First-principles data

- ordered Ge0.5Sn0.5Pb2C2 (space group No. 44): PBEsol formation energy 1.17 eV/atom
- AsNbO4 (space group No. 2): r²SCAN+D3(BJ)-ATM formation energy -2.20 eV/atom
- YGa4N5 (space group No. 12): r2SCAN formation energy -0.48 eV/atom
- TiNb2CN2 (space group No. 156): SCAN (remark: doubtful: it includes the strain energy of another functional's geometry) formation energy -1.20 eV/atom
- LiBiCr4O8 (space group No. 119): PW91 (remark: doubtful: it includes the strain energy of another functional's geometry) formation energy -2.00 eV/atom
- KTiZr2O6 (space group No. 123): LDA (remark: doubtful: it includes the strain energy of another functional's geometry) formation energy -2.86 eV/atom
- SrLaFe2O6 (space group No. 155): revTPSS (remark: doubtful: it includes the strain energy of another functional's geometry) formation energy -2.26 eV/atom
- ordered CsAuI1.5Cl1.5 (space group No. 42): PET-MAD-S 1.6+D3(BJ) (machine-learned potential) formation energy -1.18 eV/atom